B in place of one Si atom 4.2 Å below the Ru/Si-terminated CsCl-type RuSi(110) surface
functional: rev-vdW-DF2
height of B above the clean surface's top atoms: -3.72 Å
displacement of B from the lattice site: 0.76 Å
distance from B to the nearest Ru: 2.12 Å
distance from B to the nearest Si: 2.27 Å
Bader charge of B: 0.00 e
largest displacement of a host atom: 0.08 Å

B_Rh in Rh(111) (site depth 2.2 Å), B relaxes off the site
functional: rev-vdW-DF2
height of B above the clean surface's top atoms: -1.35 Å
displacement of B from the lattice site: 1.29 Å
distance from B to the nearest Rh: 2.01 Å
Bader charge of B: 0.42 e
largest displacement of a host atom: 0.11 Å